DFT results

At the DFT-PBEsol level, Co4Ni3 (Cm) shows a ρ_calc of 9.430 g/cm³, an avg. NN distance rNN of 2.431 Å, a unit cell dimension a of 7.724 Å, a lattice constant b of 3.470 Å, a cell length c of 5.466 Å and an angle β between the conventional lattice vectors a and c of 98.11 °.
According to DFT-r2SCAN, TaRuFeTl (F-43m) has a ρ_calc of 14.59 g/cm³, an avg. NN distance rNN of 2.716 Å, a unit cell dimension a of 6.272 Å and a mean distance between the thallium site and the 8 closest atoms of 2.716 Å.
According to DFT-PBEsol, Nb3Ru4Ni (I4/mmm) has a ρ_calc of 10.50 g/cm³, an avg. NN distance rNN of 2.614 Å, a unit cell dimension a of 4.412 Å, a cell length c of 12.05 Å and a mean distance between the nickel site and the 14 closest atoms of 2.834 Å.
At the DFT-r2SCAN level, Au2CuIn (I-4m2) shows a ρ_calc of 14.04 g/cm³, an avg. NN distance rNN of 2.836 Å, a unit cell dimension a of 4.010 Å, a cell length c of 8.417 Å and a closest interatomic contact involving gold of 2.836 Å.
At the DFT-r2SCAN level, CrTi2SiC4 (P3m1) shows a ρ_calc of 3.901 g/cm³, an avg. NN distance rNN of 1.945 Å, a unit cell dimension a of 3.246 Å, a cell length c of 10.44 Å and a mean distance between the chromium site and the 4 closest atoms of 1.962 Å.
At the DFT-r2SCAN level, La3RhS2 (I4/mmm) shows a ρ_calc of 6.194 g/cm³, an avg. NN distance rNN of 2.897 Å, a unit cell dimension a of 4.219 Å, a cell length c of 17.58 Å and a mean distance between the sulfur site and the 6 closest atoms of 2.990 Å.
At the DFT-HSE06 level, AcInOTe2 (P4/nmm) shows a ρ_calc of 7.248 g/cm³, an avg. NN distance rNN of 2.659 Å, a unit cell dimension a of 4.387 Å, a cell length c of 14.59 Å and a mean first-shell distance at the Te site of 2.779 Å.
At the DFT-HSE06 level, ZnAl2O4 spinel ([110] axis strained uniaxially by -0.5%) shows a ρ_calc of 4.613 g/cm³, an avg. NN distance rNN of 1.915 Å, a shortest bond length from O to its first coordination sphere of 1.909 Å, a maximum first-shell bond length around oxygen of 1.953 Å and a mean lateral strain ε_lat of 0.132 %. In the lab, unstrained ZnAl2O4 (gahnite, Fd-3m) shows a density of 4.62 g/cm³.
According to DFT-PBEsol, Ca2ZnSO6 (R-3) has a ρ_calc of 4.514 g/cm³, an avg. NN distance rNN of 1.851 Å, a unit cell dimension a of 5.280 Å, a cell length c of 12.51 Å and a mean distance between the sulfur site and the 6 closest atoms of 1.685 Å.
At the DFT-PBEsol level, Ge2Cd2S3Te (Cm) shows a ρ_calc of 5.703 g/cm³, an avg. NN distance rNN of 2.557 Å, a unit cell dimension a of 13.01 Å, a lattice constant b of 3.927 Å, a cell length c of 6.829 Å and an angle β between the conventional lattice vectors a and c of 97.48 °.
According to DFT-PBEsol, Sn6N6TeS2 (P-31m) has a ρ_calc of 6.927 g/cm³, an avg. NN distance rNN of 2.282 Å, a unit cell dimension a of 6.238 Å, a cell length c of 7.029 Å and a mean distance between the tin site and the 4 closest atoms of 2.187 Å.
According to r2SCAN+D3(BJ), Ti4ZrTe10 (P-3m1) has a ρ_calc of 6.243 g/cm³, an avg. NN distance rNN of 2.791 Å, a unit cell dimension a of 3.824 Å, a cell length c of 32.75 Å and a mean distance between the tellurium site and the 3 closest atoms of 2.791 Å.
At the DFT-r2SCAN level, Ba2SrY3Ag3Sn3 (Imm2) shows a ρ_calc of 6.135 g/cm³, an avg. NN distance rNN of 3.298 Å, a unit cell dimension a of 5.498 Å, a lattice constant b of 16.56 Å, a cell length c of 7.779 Å and a mean distance between the tin site and the 14 closest atoms of 3.597 Å.
According to DFT-r2SCAN, Sn3Zn3SeTe5 (P2/m) has a ρ_calc of 6.531 g/cm³, an avg. NN distance rNN of 2.868 Å, a unit cell dimension a of 7.308 Å, a lattice constant b of 4.279 Å, a cell length c of 10.32 Å and an angle β between the conventional lattice vectors a and c of 91.69 °.
According to DFT-HSE06, CaTiO3 (P4/mbm) has a ρ_calc of 4.043 g/cm³, an avg. NN distance rNN of 2.041 Å, a unit cell dimension a of 5.364 Å, a cell length c of 3.881 Å and a mean distance between the titanium site and the 6 closest atoms of 1.940 Å. In the lab, CaTiO3 (orthorhombic phase II, Pnma) shows a density of 4.1 g/cm³ (298 K).
At the DFT-r2SCAN level, MgPb3Sn2Te6 (P3m1) shows a ρ_calc of 6.997 g/cm³, an avg. NN distance rNN of 3.168 Å, a unit cell dimension a of 4.509 Å, a cell length c of 22.22 Å and a mean distance between the tellurium site and the 6 closest atoms of 3.197 Å.
At the DFT-r2SCAN level, FeSi2 (C2/m) shows a ρ_calc of 5.153 g/cm³, an avg. NN distance rNN of 2.306 Å, a unit cell dimension a of 8.366 Å, a lattice constant b of 2.808 Å, a cell length c of 7.029 Å and an angle β between the conventional lattice vectors a and c of 119.0 °. Experiment gives FeSi2 (Cmce) a density of 4.93 g/cm³ (298 K, pycnometric).
According to DFT-PBEsol, Pu2SOCl2 (P-4m2) has a ρ_calc of 8.185 g/cm³, an avg. NN distance rNN of 2.692 Å, a unit cell dimension a of 4.418 Å, a cell length c of 6.311 Å and a mean first-shell distance at the Cl site of 2.896 Å.
According to DFT-r2SCAN, Ru4Cu (I4/m) has a ρ_calc of 11.69 g/cm³, an avg. NN distance rNN of 2.632 Å, a unit cell dimension a of 5.970 Å, a cell length c of 3.728 Å and a mean distance between the ruthenium site and the 12 closest atoms of 2.659 Å.
At the DFT-PBEsol level, In2ZrSnF10 (C2/m) shows a ρ_calc of 3.634 g/cm³, an avg. NN distance rNN of 2.068 Å, a unit cell dimension a of 10.04 Å, a lattice constant b of 7.648 Å, a cell length c of 8.282 Å and an angle β between the conventional lattice vectors a and c of 115.3 °.
According to DFT-PBEsol, Zr4AsP3 (Pm-3m) has a ρ_calc of 6.017 g/cm³, an avg. NN distance rNN of 2.639 Å, a unit cell dimension a of 5.278 Å and a mean distance between the zirconium site and the 6 closest atoms of 2.639 Å.
At the DFT-r2SCAN level, NbIrSi (Imma) shows a ρ_calc of 11.84 g/cm³, an avg. NN distance rNN of 2.585 Å, a unit cell dimension a of 4.925 Å, a lattice constant b of 5.239 Å, a cell length c of 6.811 Å and a mean distance between the iridium site and the 6 closest atoms of 2.524 Å.
According to DFT-r2SCAN, MoNi2Ag (P4/mmm) has a ρ_calc of 9.971 g/cm³, an avg. NN distance rNN of 2.614 Å, a unit cell dimension a of 2.687 Å, a cell length c of 7.408 Å and a mean distance between the silver site and the 12 closest atoms of 2.709 Å.
At the DFT-r2SCAN level, MgZn4Se4Te (R3m) shows a ρ_calc of 4.923 g/cm³, an avg. NN distance rNN of 2.488 Å, a unit cell dimension a of 4.098 Å, a cell length c of 50.74 Å and a mean distance between the magnesium site and the 4 closest atoms of 2.649 Å.